formula, space group, theory, density [g/cm³], energy above competing phases [meV/atom]
Ni₃MoO₆, P2₁/c, r2SCAN+U, 5.83, 36